DFT results

[DFT-r2SCAN] amorphous In-Zn oxide (In:Zn = 1:5), O atom (bonded to 4 Zn; 2.99 Å from the defect) at an O vacancy holding one H (charge -1; as H on metal; the missing O was bonded to 1 In and 3 Zn; nearest metals Zn at 1.8 Å, Zn at 2.0 Å, Zn at 2.2 Å, In at 2.7 Å and Zn at 3.0 Å) (remark: such values missed their lab check; a learned potential made the glass; it may ionize in a larger cell; metals trap two of the electrons, and in HSE06 such forms are almost never as stable as charge +1; includes a lasting rearrangement of the glass): nuclear quadrupole coupling constant C_Q of ¹⁷O = -2.02 MHz, η (EFG) = 0.57
[DFT-r2SCAN] GaN, (B_Ga + Ga_i) complex, charge +1, Cs symmetry, local vibrational mode: the 2nd highest of 2, in a phonon gap (remark: its lab check passed, but had no case like this): isotopic shift Δν in the harmonic approximation (¹⁰B relative to ¹¹B at the B atom of the defect) = 5.9 cm^-1, ν_harm(¹⁵N) − ν_harm(¹⁴N) for substitution of one N at a distance of 1.27 Å from the defect B = -8.2 cm^-1